| compound | symmetry | method | remark | result |
|---|---|---|---|---|
| orthorhombic magnesium chromium nitride Mg3CrN4 | Pmn2_1 | r2SCAN meta-GGA | signs depend on the cell's orientation | r23 (electronic contribution) -1.05 pm/V; r33 (electronic contribution) 1.70 pm/V; r42 (electronic contribution) -1.00 pm/V; r13 (electronic contribution) -0.34 pm/V; r51 (electronic contribution) -0.35 pm/V |
| SrBi2SnO6 | R3 | r2SCAN meta-GGA | signs depend on the cell's orientation | r51 (electronic contribution) -0.97 pm/V; r13 (electronic contribution) -0.91 pm/V; r33 (electronic contribution) -0.61 pm/V; r22 (electronic contribution) -0.40 pm/V; r41 (electronic contribution) 0.00 pm/V; r11 (electronic contribution) -0.37 pm/V |
| Cu2MgSiS4 | Pmn21 | r2SCAN meta-GGA | signs depend on the cell's orientation | r33 (electronic contribution) 0.05 pm/V; r13 (electronic contribution) -0.47 pm/V; r23 (electronic contribution) -0.12 pm/V; r42 (electronic contribution) -0.12 pm/V; r51 (electronic contribution) -0.44 pm/V |
| rhombohedral ordered Cd0.5Zn0.5Te | R3m | r2SCAN and r2SCAN+rVV10 | signs depend on the cell's orientation | r33 (electronic contribution) -5.62 pm/V; r22 (electronic contribution) 3.26 pm/V; r51 (electronic contribution) 2.16 pm/V; r13 (electronic contribution) 2.18 pm/V |
| BaBi2F12 | P1 | r2SCAN and r2SCAN+rVV10 | signs depend on the cell's orientation | r33 (electronic contribution) -0.75 pm/V; r13 (electronic contribution) -0.46 pm/V; r23 (electronic contribution) -0.55 pm/V; r12 (electronic contribution) -0.02 pm/V; r11 (electronic contribution) 0.23 pm/V; r51 (electronic contribution) -0.44 pm/V |
| hexagonal SrTiSi3O9 | P-6c2 | r2SCAN meta-GGA | signs depend on the cell's orientation | r22 (electronic contribution) -0.36 pm/V |
| beta-NaFeO2-type ZnGeN2 | - | r2SCAN meta-GGA | signs depend on the cell's orientation | r51 (electronic contribution) 0.36 pm/V; r42 (electronic contribution) 0.36 pm/V; r33 (electronic contribution) -0.58 pm/V; r23 (electronic contribution) 0.37 pm/V; r13 (electronic contribution) 0.37 pm/V |
| tetragonal Ag2MgSiTe4 | I-42m | r2SCAN and r2SCAN+rVV10 | signs depend on the cell's orientation | r63 (electronic contribution) 5.39 pm/V; r41 (electronic contribution) 4.82 pm/V |
| triclinic Sb6O5F8 | P1 | r2SCAN and r2SCAN+rVV10 | signs depend on the cell's orientation | r51 (electronic contribution) -0.58 pm/V; r33 (electronic contribution) -1.05 pm/V; r11 (electronic contribution) -0.89 pm/V; r42 (electronic contribution) -0.59 pm/V; r61 (electronic contribution) 0.12 pm/V; r23 (electronic contribution) -0.61 pm/V |
| monoclinic ordered ZnTe0.5S0.5 | Cm | r2SCAN meta-GGA | signs depend on the cell's orientation | r11 (electronic contribution) -2.58 pm/V; r23 (electronic contribution) 1.86 pm/V; r42 (electronic contribution) 1.89 pm/V; r53 (electronic contribution) 1.33 pm/V; r31 (electronic contribution) 1.35 pm/V; r51 (electronic contribution) -1.06 pm/V |
| tetragonal Al2CS | I-42d | r2SCAN meta-GGA | signs depend on the cell's orientation | r63 (electronic contribution) 0.95 pm/V; r41 (electronic contribution) 1.00 pm/V |
| monoclinic Cu2CdSiSeS3 | Cm | r2SCAN meta-GGA | signs depend on the cell's orientation | r51 (electronic contribution) -1.05 pm/V; r13 (electronic contribution) -1.05 pm/V; r42 (electronic contribution) 0.22 pm/V; r23 (electronic contribution) 0.23 pm/V; r11 (electronic contribution) -0.38 pm/V; r33 (electronic contribution) -0.63 pm/V |
| trigonal magnesium indium gallium fluoride MgInGaF6 | P312 | r2SCAN meta-GGA | signs depend on the cell's orientation | r22 (electronic contribution) 0.03 pm/V; r41 (electronic contribution) 0.00 pm/V |
| triclinic scandium titanium oxide Sc4Ti3O12 | P1 | r2SCAN meta-GGA | signs depend on the cell's orientation | r11 (electronic contribution) -0.91 pm/V; r31 (electronic contribution) -0.29 pm/V; r21 (electronic contribution) -0.35 pm/V; r62 (electronic contribution) -0.34 pm/V; r12 (electronic contribution) 0.24 pm/V; r33 (electronic contribution) 0.07 pm/V |
| SrB4O7 | Pmn21 | r2SCAN meta-GGA | signs depend on the cell's orientation | r13 (electronic contribution) -0.39 pm/V; r51 (electronic contribution) -0.39 pm/V; r23 (electronic contribution) -0.27 pm/V; r42 (electronic contribution) -0.27 pm/V; r33 (electronic contribution) 0.69 pm/V |
| kesterite Ag2ZnSiSe4 | - | r2SCAN meta-GGA | signs depend on the cell's orientation | r41 (electronic contribution) -2.21 pm/V; r63 (electronic contribution) -2.11 pm/V; r51 (electronic contribution) 0.50 pm/V; r13 (electronic contribution) 0.48 pm/V |